1. trigonal BaMgCu2P2 (P-3m1), (11-20) plane strained biaxially by +0.5%: r2SCAN a 4.078 Å, lattice constant c 7.890 Å, volumetric mass density 5.144 g/cm³, mean nearest-neighbour (NN) spacing 2.575 Å, shortest Cu nearest-neighbour distance 2.361 Å, maximum first-shell bond length around copper 2.370 Å